DFT results

Y2RePt3Si4 (P-4m2), +1.5% biaxial strain in the (001) plane
functional: r2SCAN meta-GGA
relative change in the (001) interplanar spacing: -1.488 %

tetragonal CoTa8 (I4/mmm), -3% biaxial strain in the (001) plane
functional: r2SCAN meta-GGA
relative change in the (001) interplanar spacing: 3.345 %

Rb2Cu2TiS4 (P42/mcm), +1% biaxial strain in the (001) plane
functional: r2SCAN meta-GGA
relative change in the (001) interplanar spacing: -0.760 %

tetragonal Ni4Pd2FeMn (P4/mmm), -0.5% biaxial strain in the (001) plane
functional: DFT (PBEsol)
relative change in the (001) interplanar spacing: 0.601 %

tetragonal MoTa7 (I4/mmm), +0.5% biaxial strain in the (001) plane
functional: r2SCAN meta-GGA
relative change in the (001) interplanar spacing: -0.603 %

tetragonal NiCoCaGe2 (I-4m2), -2% biaxial strain in the (001) plane
functional: DFT (PBEsol)
relative change in the (001) interplanar spacing: 2.154 %

tetragonal Ni2CaAs2 (P4/nmm), -3% biaxial strain in the (001) plane
functional: r2SCAN meta-GGA
relative change in the (001) interplanar spacing: 3.104 %

UFe2Si2 (I4/mmm), +1.5% biaxial strain in the (001) plane
functional: DFT (PBEsol)
relative change in the (001) interplanar spacing: -0.951 %